With HSE06-D3(BJ)//r²SCAN+rVV10, we obtain for the etch step (*O)3Si(OH) + HF(g) + H2O(g) → (*O)3SiF + H2O(g) + H2O(g) (HF replacing OH, with H2O as the proton's relay) on TMS-functionalized amorphous SiO₂ with 2.1 O-TMS groups/nm² and 2.1 OH groups/nm² (at the Si that starts bonded to O at 1.60, O at 1.61, O at 1.62 and O at 1.65 Å, whose 1.62 Å bond breaks, 1.45 nm² cell) (remark: one patch of a glass that a learned potential made; one site of one small amorphous model) a calculated gap of the thin slab with its surface states (before the step) of 6.50 eV, a highest occupied level of the slab (before the step, relative to vacuum) of -7.68 eV, a lowest unoccupied level of the slab (before the step, relative to vacuum) of -1.18 eV, a calculated gap of the thin slab with its surface states (after the step, with any gaseous product gone) of 6.42 eV, a highest occupied level of the slab (after the step, with any gaseous product gone, relative to vacuum) of -7.44 eV and a lowest unoccupied level of the slab (after the step, with any gaseous product gone, relative to vacuum) of -1.02 eV.
With rev-vdW-DF2, we obtain for HI(ad) on an Ir(111) slab preloaded with 1.9 C5H4Et groups per nm² (1.61 nm² cell) a net Bader charge on the adsorbate of -0.04 e, a work function change on adsorption of 0.12 eV and a highest harmonic wavenumber of the adsorbate of 1954 cm-1.
With r²SCAN ΔSCF on r²SCAN+rVV10 geometries, we obtain for a Ti atom (bonded to 4 Cl, and to 2 O of the surface) of intact adsorbed TiCl4 on AlN(10-10), with one OH on each top Al and one H on each top N (coverage 1.08 per nm²) (remark: not checked against measurements; the surface is metastable, as it has a lower form; less sure, as electrons probably drifted into a level that the hole pulls down; less sure for a transition metal in a compound) a core-level Ti 2p3/2 binding-energy shift (relative to Ti bonded to 4 Cl in gaseous TiCl4) of -1.84 eV and a final-state (screening) part of the Ti 2p3/2 shift (relative to Ti bonded to 4 Cl in gaseous TiCl4) of -1.29 eV.
With r²SCAN+rVV10, we obtain for zinc blende Al0.75Sc0.25N with Zn on 8.33% of the cation sites and Zr on 8.33% of the cation sites (stress-free, one quasi-random Al28Sc12Zr4Zn4N48 cell) a volume per cation site of 23.67 Å³.
Calculations on the reaction in water in which H₂O₂ oxidizes the Si–C bond of Si(OSiH₃)(OH)₂-CH₃ (a molecular model of an organosilicate low-k material) (3 further explicit waters, etchant at 1 mol/L, multistep oxidation) with ωB97M-V/C-PCM//B3LYP-D4 (remark: this method missed its lab check; probably too high, as this functional overestimates saddles with a long O-O bond) yield a Gibbs energy of the second transition state relative to the separated reactants (C-O forms, Si-C breaks and O-O breaks, 25 °C) of 172.1 kJ/mol.
With RPBE ΔSCF on r²SCAN+rVV10 geometries, we obtain for a Cl atom (bonded to W) of intact adsorbed WCl5 on bare Co(0001) (coverage 1.19 per nm²) (remark: its lab check passed, but had no case like this; a charge-transfer final state, so the main line may lie higher) a core-level Cl 2p3/2 binding energy (from the Fermi level, calibrated to one measured line) of 197.84 eV.
With r²SCAN, we obtain for an O atom (bonded to 4 In; 3.00 Å from the defect) at interstitial H (charge -1; as a hydroxyl; nearest metals In at 2.6 Å, In at 2.8 Å, In at 2.8 Å, In at 2.8 Å and In at 3.2 Å) in amorphous oxide of In and Zn in the atomic ratio 2:1 (remark: such values missed their lab check; a learned potential made the glass; it may ionize in a larger cell; metals trap two of the electrons, and in HSE06 such forms are almost never as stable as charge +1; includes a lasting rearrangement of the glass) a quadrupole coupling C_Q of ¹⁷O of 1.89 MHz and a field-gradient asymmetry η of 0.84.
Calculations on an In atom (with a share of the trapped electrons; neighbours O at 2.17, 2.21, 2.34, 2.51 and 2.58 Å; nearest metal In at 3.06 Å; 2.91 Å from the defect) at interstitial H (charge -1; as a hydroxyl; nearest metals In at 2.3 Å, Zn at 2.4 Å, In at 2.5 Å, In at 2.7 Å and In at 2.9 Å) in amorphous 10:1:1 indium-gallium-zinc oxide with r²SCAN (remark: not checked against measurements; a learned potential made the glass; it may ionize in a larger cell; metals trap two of the electrons, and in HSE06 such forms are almost never as stable as charge +1; includes a lasting rearrangement of the glass; without the cell's charged background, about 0.2 eV higher per unit of positive charge; with the core hole its sign may differ) yield an initial-state In 1s binding-energy shift (relative to its element's mean in the defect-free film) of 0.35 eV and an initial-state In 1s binding-energy shift (relative to the same atom without the defect) of 0.17 eV.
With r²SCAN ΔSCF, we obtain for the O atom (of those within 4 Å) whose 1s level changes most at interstitial H (charge -1) in amorphous In-Ga-Zn oxide (In:Ga:Zn = 4:1:1) (remark: not checked against measurements; a learned potential made the glass; some sites aren't minima in HSE06; some sites include a lasting rearrangement of the glass; most sites probably have a lower form) a scatter (1σ) of the core-level O 1s binding-energy shift (over 28 sites) of 0.41 eV.
Calculations on the reaction H2O(g) + CH3* → OH* + CH4(g) (exchange with a surface group; the molecule's H atom bonds to the surface group's C atom, and the rest of the molecule stays on the surface) at a surface Ga atom on otherwise unpassivated GaN(101̄0) surface (a neighbouring N bears H, 1.32 nm² cell) with r²SCAN+rVV10 yield a zero-point correction to the reaction energy (from the separated reactants to the separated products) of 0.03 eV.
With r²SCAN+rVV10, we obtain for a neutral O atom on C's site in H-capped 4H-SiC(112̄0) (1.07 nm² cell) (remark: charges from the smooth valence density) a Bader charge of the O atom (in the top atomic layer, without that site's H) of -1.71 e.
Calculations on the interstitial O atom diffusing along the (113) twin boundary of C54-structure TiSi₂ (with a the shortest axis and c the longest) with RPBE (remark: not checked against measurements) yield a migration barrier (along [1-10]) of 1.62 eV, a migration barrier (in the plane, perpendicular to [1-10]) of 1.62 eV, a migration barrier in the easiest direction minus the bulk's of 1.27 eV and a migration barrier in the easiest direction minus the bulk's, plus the segregation energy of -0.69 eV.
With HSE06-D3(BJ)//r²SCAN+rVV10, we obtain for the reaction O-H* + VO(OiPr)3 → O-VO(OiPr)2* + iPrOH (first ligand exchange) on hydroxylated monoclinic HfO2(-111), with 2.3 terminal OH and 2.3 bridging OH per nm² (1.31 nm² cell) (remark: not checked against measurements) an adsorption energy before reaction (negative if bound) of -2.78 eV, a reaction energy (from the separated reactants to the separated products) of -2.63 eV and a reaction energy (from the separated reactants to the adsorbed products, before desorption) of -2.26 eV.
With rev-vdW-DF2, we obtain for H adatom on the Si-terminated (011) facet of RhSi in the MnP structure type, with lattice parameters b < a < c and 8.8 Cl atoms per nm² preadsorbed (1.58 nm² cell) a shortest bond from adsorbate H to surface Rh of 1.60 Å.
With RPBE//r²SCAN+rVV10, we obtain for the removal of one surface atom as H2O(g) on rearranged hydroxyl-terminated (OH) hexagonal La₂O₃(0001) slab after HCl adsorption at 6.7 molecules nm⁻² (1.20 nm² cell) (remark: not checked against measurements; a rebuilt layer, which a real surface needn't reach; an upper bound) a removal energy (at the easiest site found, with any ligands taken from the surface) of 1.20 eV.
With PBEsol ΔSCF on HSE06 geometries, we obtain for a Zr atom (bonded to 1 H at 2.04 Å and 6 O at 2.05 to 2.28 Å; bonded to the added H; 1.4 Å into the orthorhombic Hf0.5Zr0.5O2 from the interface) at an O vacancy with added 2 H (charge 0; 0.3 Å into the amorphous SiO2 from the interface) in a stack of orthorhombic Hf₀.₅Zr₀.₅O₂(100) film on an amorphous SiO₂ substrate (remark: atoms' shifts narrowly missed their lab check; one small model of the interface; the alloy is an ordered stand-in; atoms move off their sites) a core-level Zr 3d binding-energy shift (relative to the same atom without the defect) of -0.14 eV, an initial-state part of the Zr 3d shift (relative to the same atom without the defect) of -0.04 eV and a final-state (screening) part of the Zr 3d shift (relative to the same atom without the defect) of -0.10 eV.
Calculations on C on Te's site beside a vacancy of Te across the layer in free-standing monolayer 2H-MoTe₂ with HSE06 (remark: not checked against measurements) yield a formation energy when neutral (from graphite and solid Te) of 3.83 eV.
Calculations on Cu on Si's site at the C core of the Frank partial of vacancy type in SiC [P63mc] (4H polytype, Burgers vector 1/4[0001], line along ⟨11-20⟩, fault plane (0001), lowest core structure found, one defect per 12.3 Å of line) with r²SCAN (remark: this method missed its lab check in Si; the clean core has a lower form, which was corrected for; the core shifts or is rebuilt, so it depends on the defects' spacing) yield a binding energy to the dislocation (positive if they attract, Fermi level 0.57 eV above the valence band) of 3.53 eV and a binding energy to the dislocation (positive if they attract, Fermi level 1.74 eV above the valence band) of 2.77 eV.
Calculations on an O atom (bonded to 1 In and 3 Zn at 1.93 to 2.43 Å) in amorphous In-Zn oxide (In:Zn = 1:5) (defect-free, quenched sample 4) with HSE06 on r²SCAN geometries (remark: such values missed their lab check; a learned potential made the glass) yield a quadrupole coupling C_Q of ¹⁷O of 2.68 MHz.
Calculations on interstitial F complexed with interstitial F (Fᵢ–Fᵢ) in alpha-Ge (at the measured lattice, charge 0, C2h symmetry) with r²SCAN (remark: the cell may be too small) yield a bond length F-Ge (the shortest at the defect, 64-site cell, one k-point) of 1.961 Å, a bond length F-Ge (the 2nd shortest at the defect, 64-site cell, one k-point) of 1.961 Å and a net spin moment of 0 μB.
With DD-PBE0 on HSE06 geometries, we obtain for a C atom occupying an O lattice site complexed with a N atom occupying an O lattice site (C_{O}–N_{O}) in ordered Hf₀.₅Zr₀.₅O₂ [Pc] (polar orthorhombic phase, Hf and Zr in alternate (001) planes, charge 0, spin 1/2, on the O site with 2 Hf and 2 Zr at a mean 2.19 Å and the O site with 2 Hf and 2 Zr at a mean 2.19 Å, about C1 symmetry, nucleus: Zr with 6 O at 2.01 to 2.77 Å, 1 N at 2.17 Å and 1 C at 2.20 Å, 2.2 Å from the atom with the most spin) a quadrupole coupling eQVzz/h of ⁹¹Zr of 64.4 MHz and a net spin on the atom (in its Voronoi cell) of 0.007 electrons.
With RPBE ΔSCF on r²SCAN+rVV10 geometries, we obtain for a C atom (bonded to 3 H and C; C-C 1.52 Å; one of 2 alike) of intact adsorbed Ti(OiPr)4 on bare (111)-oriented copper surface (coverage 0.67 per nm²) (remark: its lab check passed, but had no case like this; the hole is probably overscreened in this small cell; a charge-transfer final state, so the main line may lie higher) a core-level C 1s binding energy (from the Fermi level, calibrated to one measured line) of 286.34 eV.
With PBEsol ΔSCF on HSE06 geometries, we obtain for an O atom (bonded to 3 Zr at 2.00 to 2.39 Å; 1.6 Å from the defect's centre; 2.0 Å into the amorphous ZrO2 from the interface) at an O vacancy (charge +1; spin moment 1 μB; 2.8 Å into the amorphous ZrO2 from the interface) in a stack of amorphous SiO₂ with an amorphous ZrO₂ overlayer (remark: atoms' shifts narrowly missed their lab check; one small model of the interface; the mean of any spin-split line; includes a wider rearrangement of the stack; atoms move off their sites) a core-level O 1s binding-energy shift (relative to the mean line inside the amorphous ZrO2 without the defect) of -0.16 eV.
Calculations on substitutional Sc at the Ru site 2.1 Å below the Al/Ru-terminated RuAl(110) surface with RPBE on rescaled rev-vdW-DF2 geometries (remark: the same calculation in rev-vdW-DF2 missed its lab check on pure metals) yield a substitution energy (Sc taken from solid Sc, Ru returned to solid Ru) of -0.42 eV and a segregation energy (from the like site 4.2 Å deep, negative if this site is favored) of -0.80 eV.
Calculations on a single interstitial Ni atom in a-AlN (charge 0, mean over cells) with HSE06 on r²SCAN geometries (remark: not checked against measurements; a learned potential made the glass; an electronic state is unsure; a lower path may be missing) yield a barrier to migrate 10 Å from its lowest site of 2.69 eV.
Calculations on N on B's site in BN [F-43m] (net spin 1 μB at charge -1 and 0 μB at charge -2, in a metastable form at charge -1) with HSE06 yield a mass-weighted displacement ΔQ between the charge states (-1/-2) of 0.96 amu^½ Å and a largest displacement of an atom between the charge states (-1/-2) of 0.16 Å.
With r²SCAN+rVV10 with HSE06 band edges, we obtain for an O atom occupying a Te lattice site (O_{Te}) in rhombohedral Bi₂Te₃ (on the 6c site with 3 Bi + 2 Te neighbours at a mean 3.36 Å, with the pure elements as reservoirs) (remark: not checked against measurements) a formation energy with Fermi level in mid gap of -0.54 eV and a most stable charge with Fermi level in mid gap of 0.00 e.
With PBEsol on r²SCAN geometries, we obtain for La diffusion via vacancies in Ti₂AlN [P6₃/mmc] (on Al's site, paired with a vacancy of Al) (remark: not checked against measurements; activation energies built on it missed their lab check) a migration barrier (within the (001) plane) of 1.17 eV and a top of the highest hop in which the guest moves (above the lowest guest-vacancy pair) of 1.17 eV.
With binary-encounter-Bethe (BEB) theory on G0W0 levels//ωB97X-D3(BJ), we obtain for gaseous As(OMe)2 (name: dimethoxoarsenic) (remark: not checked against measurements) a total electron-impact ionization cross section at 10 eV of 0.250 Å², a total electron-impact ionization cross section at 12 eV of 0.711 Å², a total electron-impact ionization cross section at 15 eV of 1.98 Å², a total electron-impact ionization cross section at 20 eV of 4.73 Å², a total electron-impact ionization cross section at 30 eV of 8.90 Å² and a total electron-impact ionization cross section at 50 eV of 12.5 Å².
Calculations on a 5-atom Fe nanocluster on β-Si₃N₄(101̄0) whose surface holds 4.5 NH₂ and 4.5 NH per nm² (lowest form found, unreacted with the surface) with PBEsol (remark: the same calculation in r2SCAN+rVV10 missed its lab check; may include a change of the surface itself; rests on an intact structure that is metastable against reacting with the surface) yield a binding energy per atom against isolated adatoms (positive if bound) of 2.32 eV.
Calculations on interstitial F (Fᵢ) in Nb₄N₃ [I4/mmm] (another low site, F next to 6 Nb and 12 N, 2.07 Å from the nearest ideal Nb site) with r²SCAN yield a Bader charge of F of -0.87 e and a Bader volume of F of 10.0 Å³.
Calculations on the Ruddlesden–Popper (RP) compound Ba₄Ti₃O₁₀ (stress-free, space group Fmm2, the ideal Ruddlesden-Popper cell's axes a ≤ b) with PBEsol on r²SCAN+rVV10 geometries (remark: not checked against measurements) yield a mean Born effective charge of Ba along a of 2.75 e, a mean Born effective charge of Ba along b of 2.75 e, a mean Born effective charge of Ba along c of 2.83 e, a mean Born effective charge of Ti along a of 6.17 e, a mean Born effective charge of Ti along b of 6.17 e and a mean Born effective charge of Ti along c of 5.89 e.